DFT results

Compound & Space group & Case & Functional & Remark & Result \\
\hline
monoclinic ordered SnSe₀.₇₅S₁.₂₅ & Cm & +0.75% biaxial strain in the (001) plane & PET-MAD-S 1.6+D3(BJ) (machine-learned potential) & - & elastic strain energy 1.263 meV/atom; mean in-plane normal stress in the tension-positive convention 1.101 GPa \\
orthorhombic BiIn₂Al₂As₂Sb & Pmm2 & -3% uniaxial strain along [010], other dimensions held & PBE+D3 & - & elastic strain energy 7.882 meV/atom; uniaxial normal stress (compression negative) -2.704 GPa \\
rhombohedral AlFeBi₂O₆ & R3 & +3% uniaxial strain along [0001] & MACE-MPA-0 (machine-learned potential) & - & elastic strain energy 5.225 meV/atom; uniaxial normal stress (compression negative) 4.385 GPa \\
rhombohedral ordered AlP₀.₅Sb₀.₃₇₅As₀.₁₂₅ & R3m & -4.5% biaxial strain in the (0001) plane & DFT (PBEsol) & - & elastic strain energy 47.06 meV/atom; mean in-plane normal stress in the tension-positive convention -7.133 GPa \\
hexagonal Ti₆BSi₂ & P-62m & +1.5% shear strain between [1-100] and [0001] & AM05 & doubtful: it includes the strain energy of another functional's geometry & elastic strain energy 1.199 meV/atom \\
orthorhombic Co₉NbTaTi & Amm2 & -3% uniaxial strain along [001] & PET-OMat-S (machine-learned potential) & - & elastic strain energy 10.90 meV/atom; uniaxial normal stress (compression negative) -10.05 GPa \\
tetragonal NbSF₂ & P4/mmm & -4.5% biaxial strain in the (001) plane, other dimensions held & SevenNet-l3i5 (machine-learned potential) & - & elastic strain energy 72.56 meV/atom; mean in-plane normal stress in the tension-positive convention -14.08 GPa \\
MgZnO2 & P3m1 & +2.4% biaxial strain in the (0001) plane, other dimensions held & DFT (PBE) & - & elastic strain energy 11.83 meV/atom; mean in-plane normal stress in the tension-positive convention 6.316 GPa \\